Calculated properties

DFT (r2SCAN) predicts that NiMnTi2N4 (P2_1/m) has a net moment of 0.00 μB/atom. r²SCAN+rVV10 predicts that MgSe (P-43m) has a net moment of 0.00 μB/atom. hybrid DFT (HSE06) gives KLiLa5MoTc4O18 (P1) a net moment of 0.10 μB/atom. DFT (r2SCAN) gives YPtGe (Pmmn) a net moment of 0.00 μB/atom.